formula & space group & functional & mean distance from Cu to its 5 nearest neighbours [Å] \\
\hline
Ba2CuPdSn6 & Amm2, No. 38 & r²SCAN & 2.687 \\
Sr2CuPdAl6 & Amm2, No. 38 & r²SCAN & 2.511 \\